Simulation summary

Pd3Pt4Cu2 (C2/m) by r2SCAN → formation energy -0.09 eV per atom
Mn2CoGaC (P4/mmm) by r2SCAN → formation energy -0.08 eV per atom
Hf4Se5S (C2/m) by r2SCAN → formation energy -1.46 eV per atom
V3Ga (No. 123) by r2SCAN → formation energy -0.23 eV per atom
La2MgTiO6 (No. 12) by r2SCAN → formation energy -3.56 eV per atom
NaSbI4 (No. 12) by r2SCAN+rVV10 → formation energy -0.71 eV per atom
CuNbO3 (No. 167) by r2SCAN → formation energy -2.10 eV per atom
Ca6Al3Si8N18 (No. 1) by r2SCAN → formation energy -1.38 eV per atom
Ta2Nb3C4 (No. 12) by r2SCAN → formation energy -0.67 eV per atom
Ba4AgInI2 (No. 10) by r2SCAN+rVV10 → formation energy -0.96 eV per atom
iodopyromorphite (Pb5(PO4)3I) by r2SCAN → formation energy -1.96 eV per atom
CmTiO3Cl (No. 12) by r2SCAN → formation energy -3.29 eV per atom
Na4NpO4 (No. 12) by r2SCAN → formation energy -2.22 eV per atom
Rb3LaSb2Te6 (C2/m) by r2SCAN+rVV10 → formation energy -0.97 eV per atom
TiPd2Ag (No. 123) by r2SCAN → formation energy -0.43 eV per atom
Fe11Ge5 (No. 123) by r2SCAN → formation energy 0.04 eV per atom